First-principles data

RPBE gives monoclinic Rh$_{2}$SiGe in P2$_{1}$/c (periodic 2/2 multilayer) (remark: doubtful: it includes the strain energy of another functional's geometry) an energy of formation of -0.59 eV/atom. rev-vdW-DF2 gives a 2D form of SnBiSbTe$_{4}$ (parallel-stacked bilayer with Te directly above non-interfacial Te) (remark: doubtful) an ionization energy of 4.96 eV. LDA predicts that trigonal TiWC in P3m1 has a volume of 12.1 Å³/atom. WC predicts that trigonal Al$_{2}$Ga$_{2}$SbAs$_{3}$ in P3m1 (periodic 2/2 multilayer) has a calculated band gap of 0.00 eV. r2SCAN gives orthorhombic Pt$_{2}$Pd$_{3}$ in Immm (remark: doubtful) a density of states within about 0.4 eV of the Fermi level of 1.524 states/eV per atom. PBE+D3(BJ) gives rhombohedral BaSrCa$_{2}$N$_{2}$Cl$_{2}$ in R3m (periodic 2/2 multilayer) (remark: doubtful) a hole mass (harmonic mean over directions) of 3.863 m_e. SCAN gives hexagonal TaSiC$_{2}$ in P6$_{3}$mc (remark: doubtful: it includes the strain energy of another functional's geometry) an energy of formation of 0.04 eV/atom. BLYP gives orthorhombic MnFeCo$_{2}$Pt$_{2}$Ni$_{2}$ in Pmmm (periodic 2/2 multilayer) a volume of 13.2 Å³/atom. PBE predicts that TaNbN2 in Pmm2 (2 + 2 superlattice) has a density of 11.45 g/cm³, a mean distance to the nearest neighbour of 2.226 Å, a lattice constant a of 2.913 Å, a lattice constant b of 2.914 Å, a lattice constant c of 10.31 Å and a mean distance from Nb to its 6 nearest neighbours of 2.245 Å. PBE+D3(BJ) predicts that a 2D form of InSe (parallel bilayer, Se-on-Se stacking) has an ionization energy of 5.73 eV. MACE-MPA-0+D3(BJ) (machine-learned potential) predicts that orthorhombic In$_{2}$Ga$_{2}$AsSb$_{3}$ in Pmm2 has a bulk modulus of 50 GPa. PBE gives monoclinic CoPdPtNi$_{2}$ in Pm (periodic 1/1 multilayer) a density of states within about 0.4 eV of the Fermi level of 1.263 states/eV per atom, a spin polarisation near the Fermi level of -61.07 % and a largest spin moment on one atom of 1.924 μB. MS2 predicts that monoclinic Cu$_{4}$O$_{2}$SeS in P2 (periodic 1/1 multilayer) (remark: doubtful: it includes the strain energy of another functional's geometry) has an energy of formation of -0.20 eV/atom. PBE+D3(BJ) predicts that trigonal Re$_{2}$Mo$_{2}$S$_{2}$Se$_{5}$Te in P3m1 (periodic 4/4 multilayer) has a volume of 19.2 Å³/atom. rev-vdW-DF2 gives a 2D form of WTe$_{2}$ (bilayer, 180° twist, Te above a hollow site) an ionization energy of 4.92 eV. PBE+D3(BJ) gives a 2D form of BiSbTe$_{3}$ (2L, θ = 180°, Te atop Te) a binding energy of the two layers of 0.236 J/m². LDA gives a 2D form of HfSTe (bilayer, one layer rotated by 180°, Te directly above Hf) (remark: doubtful) a work function of 5.04 eV. vdW-DF gives a 2D form of VTeSe (bilayer, 180° twist, Se above a hollow site) a largest spin moment on one atom of 0.986 μB. PBE gives Cd2ZnN2 in I4/mmm a density of states within about 0.4 eV of the Fermi level of 0.090 states/eV per atom. PBEsol predicts that Y2HfTiC8 in Pmmm (2 + 2 superlattice) has an energy of formation of 0.11 eV/atom. PBE+D3(BJ) gives trigonal ZrTiS$_{4}$ in P$\bar{3}$m1 a volume of 20.0 Å³/atom. optB86b-vdW predicts that CuAu-ordered InGaSb$_{2}$ in P$\bar{4}$m2 (periodic 1/1 multilayer) (remark: doubtful) has a shear modulus (Hill average) of 21.62 GPa, a Young's modulus (Hill average) of 55.63 GPa, a Poisson's ratio (Hill average) of 0.287, a Vickers hardness (empirical estimate) of 3.265 GPa, a longitudinal speed of sound in a polycrystal of 3.628 km/s and a transverse speed of sound in a polycrystal of 1.984 km/s. PBE predicts that orthorhombic Ga$_{2}$AlAs$_{2}$Sb in Imm2 has a volume of 25.8 Å³/atom. r2SCAN gives a 2D form of Tl$_{2}$O (bilayer, parallel stacking, Tl over O) an electron affinity of 3.88 eV.